Calculated properties

We ran r2SCAN+rVV10 on the band of the Al-C stretch of CH3 bonded to Al (mixed with the rock of CH3 bonded to Al; one mode per cell) at the reacting site after the step AlMe3 → AlMe2* + Me* on Ru(0001) with a (2×2) O adlayer at quarter-monolayer coverage in hcp hollows (1.0 nm² cell) (remark: not checked against measurements; the product may have lower forms) and found that its out-of-plane IR intensity per cell is 8.1 km/mol.